DFT results

| crystal | symmetry | functional | density of states within about 0.2 eV of the Fermi level [states/eV per atom] |
|---|---|---|---|
| Ni3Si4 | R-3m | MVS | 0.306 |